We ran r2SCAN+rVV10 on an isolated slab with 6 metal-atom layers built from bulk ferroelectric Pca21 HfO2 in the (100) orientation (polar axis c, 1×2 cell, bare, doped with 1 Ba for Hf and 1 O vacancy per 51 Å² cell, dopants in the middle layers) (remark: not checked against measurements) and found that its site-averaged barium effective coordination number is 7.0, its mean Ba bond distance is 2.603 Å, its average Bader charge on the barium atoms is 1.52 e, its minimum distance r_min from Ba to the O vacancy site is 1.58 Å and its avg. bond-vector change (far from dopants) is 0.05 Å.